crystal	system	method	remark	result
hydroxylated α-cristobalite SiO₂(101) with 4.9 single silanols per nm²	reaction O-WCl4* + N2H4 → O-WCl3(NHNH2)* + HCl (co-reactant's ligand exchange; following O-H* + WCl5 → O-WCl4* + HCl; the grafted W is bonded to one O and one OH of the surface), 1.63 nm² slab cell	r2SCAN+rVV10	the saddle may be that of another motion	lower bound on the magnitude of the imaginary frequency at the transition state 314 cm-1
otherwise clean AlN(10-10)	reaction In(CH3)2* → InCH3* + CH3* (decomposition of an adsorbed fragment; the group's CH3 moves to a surface Al atom that is three or more bonds from its site, and its In atom bonds to a surface N atom that is two bonds from its site) at two bonded surface atoms (Al-H and N-In(CH3)2), 1.23 nm² cell	r2SCAN+rVV10	the saddle may be that of another motion; so low a frequency is only rough	transition-state ν_imag (lower bound) 44 cm-1